DFT results

With transition-state theory on HSE06-D3(BJ)//r2SCAN+rVV10 with a ωB97M-V cluster correction, we obtain for the etch step (*Si)(*SiH)SiCl2 + Cl2(g) → (*SiH)SiCl3 + *SiCl (Cl2 breaking the Si-Si back bond; once the site has reacted with 1 HCl) on Si(110):H (1 H per top Si) (1.25 nm² cell) (remark: r2SCAN+rVV10 missed its lab check on barriers; a lower path may exist) a log10 of the elementary-step rate per free surface site in s⁻¹ from the gas at p = 1 Torr and T = 25 °C of -17.5, a log10 of the elementary-step rate per free surface site in s⁻¹ from the gas at p = 1 Torr and T = 250 °C of -8.9, a log10 of the elementary-step rate per free surface site in s⁻¹ from the gas at p = 1 Torr and T = 600 °C of -4.2, a log₁₀[k(25 °C)/s⁻¹] for reaction from the adsorbed complex of -11.2 and a log₁₀[k(250 °C)/s⁻¹] for reaction from the adsorbed complex of -1.3.
Calculations on an intermediate of the gas-phase ligand exchange Al(CH3)2Cl + Zn(C2H5)2 → Al(C2H5)(CH3)2 + Zn(C2H5)Cl (singlet, with both the old and the new bonds) with PW6B95-D3(BJ)//ωB97X-D3(BJ) (remark: not checked against measurements) yield an enthalpy at 298 K with respect to the infinitely separated reactants of -67.0 kJ/mol.
With HSE06+rVV10 on r2SCAN+rVV10 geometries, we obtain for one Li atom on defect-free freestanding single-layer 1T-HfSe2 (remark: the same calculation in r2SCAN+rVV10 missed its lab check; may not be converged) an energy at the penetration transition state, referenced to the free atom of 0.73 eV.
With HSE06 at r2SCAN's lattice, we obtain for silicon at the gallium position (Si(Ga)) in indium gallium zinc oxide (No. 10) (Ga and Zn ordered in rows, charge +1, Cs symmetry, local vibrational mode: the 2nd highest of 4) (remark: its lab check passed, but had no case like this) a mode frequency (harmonic) of 856 1/cm.
Calculations on the reaction La* + 3 F* + 2 N2H4(g) → La vacancy + LaF3(N2H4)2(g) at a top La atom (originally bonded to 9 F) on LaF3(0001) (1.33 nm² cell) with RPBE//r2SCAN+rVV10 (remark: not checked against measurements) yield an overall reaction energy per atom removed of 1.77 eV.
Calculations on As on C's site next to a vacancy of C in C (Fd-3m) (in its lowest form at each charge) with r²SCAN yield a lowest eigenvalue of the elastic dipole tensor in charge state 0 (positive for lattice expansion) of -17.3 eV, an intermediate principal elastic dipole component, charge 0 (sign convention: positive = expansive) of 28.0 eV and a highest principal component of the elastic dipole tensor, P_max (charge state 0, positive for expansion of the host) of 33.1 eV.
Calculations on the protolysis reaction NbF5(g) + CH3CH(CH3)OH(g) → Nb(CH3CH(CH3)O)F4(g) + HF(g) with transition-state theory with Eckart tunneling on PW6B95-D3(BJ)//ωB97X-D3(BJ) (remark: the same calculation in ωB97M-V missed its lab check on rates; overstated, as the saddle lies below the reactants) yield a log10 k_HPL at 100 °C (k in cm³/molecule/s) of -14.6, a log10 k_HPL at 200 °C (k in cm³/molecule/s) of -14.7, a log10 k_HPL at 300 °C (k in cm³/molecule/s) of -14.8 and a log10 k_HPL at 400 °C (k in cm³/molecule/s) of -14.8.
Calculations on Ta(cyclo[CCHCHCHCH])(CO)4 adsorbed on Al-terminated Al3Ta(110) with RPBE//rev-vdW-DF2 (remark: the same calculation in rev-vdW-DF2 missed its lab check) yield an energy of formation from Ta(s), CH4(g), H2O(g) and H2(g) of 14.79 eV.
Calculations on a Si_3≡C• defect near the interface of SiO2 on the polar faces of 4H-SiC (1.0 Å into the 4H-SiC from interface 2, the C face, (000-1), of 4H-SiC against SiO2) with HSE06 (remark: one site in one model; this method failed its lab check) yield a U_eff (q = 0) of 1.96 eV.
Calculations on the gas-phase dissociative electron attachment e⁻ + GeCl4(PMe3) → GeCl3(PMe3)⁻ (as loosely held pieces) + Cl with ωB97M-V//ωB97X-D3(BJ) (remark: not checked against measurements) yield a 0 K thermochemical limit for the reaction of -0.08 eV.
With r2SCAN ΔSCF, we obtain for B on Si's site next to S on O's site in alpha-quartz SiO2 (P3221) (charge -1, atom: S with 1 B at 2.02 Å and 1 Si at 2.04 Å, part of the defect) (remark: such values missed their lab check, which had only other elements) a ΔE_B(S 2p) relative to S_O (q = 0) of -2.09 eV, an initial-state component of the S 2p XPS chemical shift, referenced to sulfur substituting for oxygen in the 0 charge state of -1.95 eV and a final-state relaxation contribution to the S 2p BE shift (reference: S on the O sublattice at charge 0) of -0.14 eV.
Calculations on Si3Ge (P-4m2) doped with 1.9×10²⁰ cm⁻³ phosphorus (1.56% of the Ge sites) (ordered alloy, periodic array of neutral dopants, at the undoped r2SCAN lattice, no spin-orbit coupling) with r²SCAN (remark: the same calculation in HSE06 missed its lab check) yield a calculated band gap change of the undoped host at the same electron concentration in a jellium background of 0.001 eV.
With r2SCAN-D4//ωB97X-D3(BJ), we obtain for the gas-phase dissociation PClBr2 → PBr2 + Cl (remark: not checked against measurements) a dissociation energy at 0 K of 3.17 eV.
With HSE06, we obtain for As on Ga's site near the interface of Al2O3 on As-terminated In0.5Ga0.5As(001) (2.2 Å into the In0.5Ga0.5As from interface 2, the lower As-terminated (001) face of In0.5Ga0.5As against Al2O3, at a site bonded to 4 As) (remark: one site in one model) a total spin magnetisation in charge state +1 of 1 μ_B, a d(As–As), shortest bond of the As atom, q = +1 of 2.45 Å, an IAO-based partial atomic charge on As at total charge +1 of 0.25 e and a Hirshfeld spin population of the most spin-polarized atom, As, charge state +1 of 0.24 μ_B.
Calculations on the etch step *TiF2 + HCl(g) → *TiF2-Cl + H (on 1 F) (HCl splitting its H-Cl bond) on fluorinated anatase TiO2(101), with 5.2 terminal F and 5.2 bridging F per nm² (1.16 nm² cell) with HSE06-D3(BJ)//r2SCAN+rVV10 (remark: not checked against measurements) yield an intrinsic activation barrier (referenced to the adsorbed reactants) of 1.17 eV, a transition-state energy minus the sum of the isolated reactant energies of 0.94 eV and an overall E_a (max. rise from any state to a later state) of 1.17 eV.
With a collision-limit estimate on CCSD(T)//PBE0-D3(BJ), we obtain for the gas-phase reaction Ni(PF3)3 → Ni(PF3)2 + PF3 (remark: not checked against measurements) an upper bound on log10(k∞/s⁻¹) at 200 °C of 0.6, an upper bound on log10(k∞/s⁻¹) at 300 °C of 3.6 and an upper bound on log10(k∞/s⁻¹) at 400 °C of 5.7.
With PBE0-D3(BJ)//ωB97X-D3(BJ), we obtain for the gas-phase dissociative electron attachment e⁻ + ZnEtCl → ZnCl⁻ + C2H5 (remark: not checked against measurements) a 0 K thermochemical limit for the reaction of 0.76 eV.
Calculations on the [GeF2(OH)3]⁻ anion in water (trigonal bipyramidal, singlet) with ωB97M-V/SMD//B3LYP-D4 with 12 explicit outer waters yield a sum of IAO charges on the outer-shell water molecules of -0.18 e.
Calculations on the reaction Hf(py)* + 4 F* → Hf vacancy + HfF4(py)(g) (py = pyridine) at a top Hf atom (originally bonded to already come out onto the surface, 6.3 Å from its site, and has 6 F) on fluorinated monoclinic HfO2(-111), with 18.3 F per nm² (in a rebuilt form of the surface, 1.31 nm² cell) with HSE06-D3(BJ)//r2SCAN+rVV10 (remark: not checked against measurements; the surface has many rebuilt forms, and lower ones may exist; the surface is metastable, as it has a lower form) yield a desorption energy (E_des) of the etch product of 3.27 eV.
Calculations on the gas-phase dissociation TeCl(NHMe)⁺ → TeCl⁺ + NHMe with ωB97M-V//ωB97X-D3(BJ) (remark: not checked against measurements) yield a 0 K dissociation energy of 2.90 eV.
With HSE06 on r2SCAN+rVV10 geometries, we obtain for a free-standing α-PbO2-type (Pbcn) GeO2(001) slab with 3 cation layers (indexed on a 4.3 × 5.3 × 4.8 Å cell, bare) (remark: not checked against measurements; it may have no barrier to the lower form; only metastable) a surface formation energy (mean of both faces) of 1.38 J/m², a formation energy from the bulk rutile polymorph (P42/mnm) of 773.8 meV per cation and a magnitude of the vacuum-level step across the film of 0.00 eV.
Calculations on H interstitial defect in amorphous Ga2O3 (180-atom sample no. 1, Fermi level at the conduction band minimum, against ½H2) with HSE06 (relaxed in HSE06) (remark: a learned potential made the glass; the activation energy is too high, to judge by measurements) yield a formation plus migration energy for long-range diffusion, from the lowest-energy site, charge state +1 of 1.29 eV.
Calculations on an In atom (bonded to 5 O and 1 H; to 6 O without the defect; 2.18 Å from the defect) at an O vacancy holding one H (charge +1; as H on metal; the missing O was bonded to 1 In, 1 Ga and 1 Zn; nearest metals Ga at 1.8 Å, Zn at 1.9 Å, In at 2.2 Å, In at 3.5 Å and Ga at 3.5 Å) in non-crystalline In–Ga–Zn oxide with [In]:[Ga]:[Zn] = 2:1:2 with r²SCAN (remark: not checked against measurements; a learned potential made the glass; without the cell's charged background, about 0.2 eV higher per unit of positive charge; with the core hole its sign may differ) yield an initial-state contribution to the In 1s binding energy shift from the average over In atoms in the defect-free film of 0.15 eV and an initial-state ΔBE(In 1s) vs. the same atom without the defect of 0.65 eV.
Calculations on an O atom (bonded to 2 In, 1 Ga and 1 Zn; 2.67 Å from the defect) at interstitial H (charge -1; as a hydroxyl; nearest metals In at 2.6 Å, In at 2.7 Å, In at 2.9 Å, In at 2.9 Å and Ga at 3.2 Å) in non-crystalline In–Ga–Zn oxide with [In]:[Ga]:[Zn] = 3:2:1 with r²SCAN (remark: not checked against measurements; a learned potential made the glass; it may ionize in a larger cell; metals trap two of the electrons, and in HSE06 such forms are almost never as stable as charge +1; without the cell's charged background, about 0.2 eV higher per unit of positive charge; with the core hole its sign may differ) yield an initial-state contribution to the O 1s binding energy shift from the average over O atoms in the defect-free film of 0.09 eV and an initial-state ΔBE(O 1s) vs. the same atom without the defect of 0.02 eV.